Simulation summary

TiCo₅ [F-43m] by PBEsol => a-axis lattice constant 6.480 Å, D_calc 8.363 g cm⁻³, avg. NN distance rNN 2.416 Å, minimum first-shell distance around Co 2.281 Å, distance from Co to its farthest first-shell neighbor 2.806 Å
Ir₄CoAl₅ [P4/mmm], +1.2% equibiaxial strain in (001) by r2SCAN => a-axis lattice constant 3.005 Å, length of lattice vector c 14.65 Å, D_calc 12.08 g cm⁻³, avg. NN distance rNN 2.564 Å, minimum first-shell distance around Ir 2.586 Å, distance from Ir to its farthest first-shell neighbor 3.005 Å
Ru₃Ir₂NiAl₂ [P4/mmm] by PBEsol => a-axis lattice constant 2.729 Å, length of lattice vector c 14.07 Å, D_calc 12.68 g cm⁻³, avg. NN distance rNN 2.586 Å
Ti₄PtGa [I422], +2.4% equibiaxial strain in (110) by r2SCAN => a-axis lattice constant 6.225 Å, length of lattice vector c 5.230 Å, D_calc 7.490 g cm⁻³, avg. NN distance rNN 2.665 Å, minimum first-shell distance around Ti 2.664 Å, distance from Ti to its farthest first-shell neighbor 2.728 Å